{"formula": "Cu3La2Mg", "sg": "P-3m1", "xc": "r2SCAN meta-GGA", "DOS(EF) [per eV per atom]": 0.68}
{"formula": "As2BaCu", "sg": "Cmcm", "xc": "r2SCAN meta-GGA", "DOS(EF) [per eV per atom]": 0.28}
{"formula": "FeMn2Zr3", "sg": "P4/mmm", "xc": "r2SCAN meta-GGA", "DOS(EF) [per eV per atom]": 0.96}
{"formula": "NbRh4Zr5", "sg": "P4/mmm", "xc": "r2SCAN meta-GGA", "DOS(EF) [per eV per atom]": 0.78}
{"formula": "Pt2Rh7Y3", "sg": "R-3m", "xc": "r2SCAN meta-GGA", "DOS(EF) [per eV per atom]": 0.66}
{"formula": "AsFr3Tl", "sg": "Cmcm", "xc": "r2SCAN+rVV10", "DOS(EF) [per eV per atom]": 0.55}
{"formula": "Sc2Mo3Ge4", "sg": "Pnma", "xc": "r2SCAN meta-GGA", "DOS(EF) [per eV per atom]": 0.34}
{"formula": "CaIrP2Ru", "sg": "I-4m2", "xc": "r2SCAN meta-GGA", "DOS(EF) [per eV per atom]": 0.28}
{"formula": "AuCuNi", "sg": "C2/m", "xc": "r2SCAN meta-GGA", "DOS(EF) [per eV per atom]": 0.47}
{"formula": "Ti3Zn2", "sg": "I4/mmm", "xc": "r2SCAN meta-GGA", "DOS(EF) [per eV per atom]": 0.77}
{"formula": "Au2InY3", "sg": "P4/mmm", "xc": "r2SCAN meta-GGA", "DOS(EF) [per eV per atom]": 0.60}
{"formula": "MnTa2V3", "sg": "R-3m", "xc": "r2SCAN meta-GGA", "DOS(EF) [per eV per atom]": 0.39}
{"formula": "AgLa6Se5", "sg": "C2/m", "xc": "r2SCAN+rVV10", "DOS(EF) [per eV per atom]": 0.58}
{"formula": "TiPt5Zn4", "sg": "P4/mmm", "xc": "r2SCAN meta-GGA", "DOS(EF) [per eV per atom]": 0.35}
{"formula": "CaMg6Y", "sg": "Amm2", "xc": "r2SCAN meta-GGA", "DOS(EF) [per eV per atom]": 0.66}
{"formula": "Tl2UZr2Se6", "sg": "C2/m", "xc": "r2SCAN+rVV10", "DOS(EF) [per eV per atom]": 0.37}
{"formula": "BSe5Ta4", "sg": "C2/m", "xc": "r2SCAN meta-GGA", "DOS(EF) [per eV per atom]": 0.21}
{"formula": "CaMg2", "sg": "P63/mmc", "xc": "r2SCAN meta-GGA", "DOS(EF) [per eV per atom]": 0.57}
{"formula": "C14 SrMg2", "sg": "P63/mmc", "xc": "r2SCAN meta-GGA", "DOS(EF) [per eV per atom]": 0.67}
{"formula": "Ba6PtAgAu2", "sg": "R3", "xc": "r2SCAN meta-GGA", "DOS(EF) [per eV per atom]": 0.64}
{"formula": "Ba6Tl5", "sg": "Immm", "xc": "r2SCAN meta-GGA", "DOS(EF) [per eV per atom]": 0.43}
{"formula": "Sr2Ga5Sn", "sg": "Cmcm", "xc": "r2SCAN meta-GGA", "DOS(EF) [per eV per atom]": 0.30}
{"formula": "CoPt2Ti", "sg": "I4/mmm", "xc": "r2SCAN meta-GGA", "DOS(EF) [per eV per atom]": 0.44}
{"formula": "As3Sr2", "sg": "Pnna", "xc": "r2SCAN+rVV10", "DOS(EF) [per eV per atom]": 0.25}
{"formula": "B2NbRu5Sc2", "sg": "P4/mbm", "xc": "r2SCAN meta-GGA", "DOS(EF) [per eV per atom]": 0.61}
{"formula": "GeMg3Pt12", "sg": "P4/mmm", "xc": "r2SCAN meta-GGA", "DOS(EF) [per eV per atom]": 0.82}
{"formula": "HNU", "sg": "R-3m", "xc": "r2SCAN meta-GGA", "DOS(EF) [per eV per atom]": 0.44}
{"formula": "AlCa12Zn6", "sg": "Im-3", "xc": "r2SCAN meta-GGA", "DOS(EF) [per eV per atom]": 0.47}
{"formula": "AlGa5Zn", "sg": "P4/mmm", "xc": "r2SCAN meta-GGA", "DOS(EF) [per eV per atom]": 0.35}
{"formula": "Al8Ir2Ti", "sg": "Immm", "xc": "r2SCAN meta-GGA", "DOS(EF) [per eV per atom]": 0.26}
{"formula": "B8ScV3", "sg": "P6/mmm", "xc": "r2SCAN meta-GGA", "DOS(EF) [per eV per atom]": 0.29}
{"formula": "HfIrLa", "sg": "P4/nmm", "xc": "r2SCAN meta-GGA", "DOS(EF) [per eV per atom]": 1.14}